Simulation summary

Q: What does DFT (r2SCAN) give for Mg2AlNbO6 in R3, No. 146?
A: The formation energy is -3.04 eV per atom.